When a Zn atom (bonded to 4 O; to 5 O without the defect; 2.54 Å from the defect) at an O vacancy (charge 0; the missing O was bonded to 1 In and 3 Zn; nearest metals Zn at 1.6 Å, Zn at 1.8 Å, In at 1.9 Å, Zn at 2.5 Å and Ga at 3.3 Å) in InGaZnO₄ (amorphous) is calculated with DFT (r2SCAN) (remark: such values missed their lab check; a learned potential made the glass), the ⁶⁷Zn quadrupolar coupling constant C_Q is -24.0 MHz and the ηQ is 0.76.